DFT results

NaAgCdSnS$_4$ in I$\bar{4}$ / DFT (PBEsol) (remark: without LO-TO splitting) / highest phonon wavenumber at q = 0 (without LO–TO splitting) 337 cm⁻¹